Simulation summary

When Al3P2As (P3m1, no. 156) (+0.75% strain applied along the [1-100] axis) is calculated with PBEsol, the strain energy is 0.400 meV/atom and the σ (uniaxial, tension positive) is 0.876 GPa. When MoSi2-type Au2Al ((001) plane strained biaxially by -1%) is calculated with MACE-MPA-0 (machine-learned potential), the strain energy is 0.802 meV/atom and the average in-plane stress (σxx + σyy)/2 (tensile > 0) is -0.740 GPa. We ran PBEsol on Li2AgAsS4 (I-42m, no. 121) ((100) plane strained biaxially by +1.5%) and found that its strain energy is 1.045 meV/atom and its average in-plane stress (σxx + σyy)/2 (tensile > 0) is 0.554 GPa. We ran PET-OMat-S (machine-learned potential) on MgCdSn2P2As2 (P1, no. 1) (-1.5% strain applied along the [100] axis) and found that its strain energy is 0.830 meV/atom and its σ (uniaxial, tension positive) is -0.649 GPa. When hawleyite (CdS) (+1.5% strain applied along the [111] axis) is calculated with PET-OMAD-S (machine-learned potential), the strain energy is 1.173 meV/atom and the σ (uniaxial, tension positive) is 1.017 GPa. When Sr3SSe2 (P-3m1, no. 164) (under uniaxial strain of +1% in the [1-100] direction, other dimensions fixed) is calculated with PBEsol, the strain energy is 0.760 meV/atom and the σ (uniaxial, tension positive) is 0.842 GPa. We ran PBEsol on InBiTa2O8 (P-1, no. 2) ((001) plane strained biaxially by -1.6%) and found that its strain energy is 5.000 meV/atom and its average in-plane stress (σxx + σyy)/2 (tensile > 0) is -3.985 GPa. When TiRhAs (F-43m, no. 216) (+2% strain applied along the [111] axis) is calculated with LAK, the strain energy is 3.598 meV/atom and the σ (uniaxial, tension positive) is 3.504 GPa. When ZnAlAsS (R3m) (+3% biaxial strain in the (10-10) plane, other dimensions held) is calculated with PBEsol, the strain energy is 19.34 meV/atom and the average in-plane stress (σxx + σyy)/2 (tensile > 0) is 4.602 GPa. When HgCdC4N4S4 (I-4, no. 82) (under uniaxial strain of +3% in the [100] direction, other dimensions fixed) is calculated with r²SCAN, the strain energy is 1.348 meV/atom and the σ (uniaxial, tension positive) is 0.687 GPa. When NaAgGa2Te4 (I-4, no. 82) ((001) plane strained biaxially by -2.25%, remaining dimensions unchanged) is calculated with r²SCAN, the strain energy is 8.630 meV/atom and the average in-plane stress (σxx + σyy)/2 (tensile > 0) is -2.005 GPa. When Pb2O3 (P21/c, no. 14) (+1% strain applied along the [100] axis) is calculated with PBEsol, the strain energy is 0.529 meV/atom and the σ (uniaxial, tension positive) is 1.092 GPa. When B3 AlP ((111) plane strained biaxially by +3%) is calculated with PET-OMAD-S (machine-learned potential), the strain energy is 19.45 meV/atom and the average in-plane stress (σxx + σyy)/2 (tensile > 0) is 4.896 GPa. When RhPt2Zn (Cmmm, no. 65) ((001) plane strained biaxially by -1.5%) is calculated with HSE06 (remark: doubtful), the strain energy is 6.759 meV/atom. We ran r²SCAN on GaAl3N4 (P-43m) (+1.5% biaxial strain in the (111) plane, other dimensions held) and found that its strain energy is 7.459 meV/atom and its average in-plane stress (σxx + σyy)/2 (tensile > 0) is 7.546 GPa. When Si (Ia-3) (+1.5% biaxial strain in the (110) plane, other dimensions held) is calculated with PET-OMat-S (machine-learned potential), the strain energy is 5.125 meV/atom and the average in-plane stress (σxx + σyy)/2 (tensile > 0) is 2.892 GPa.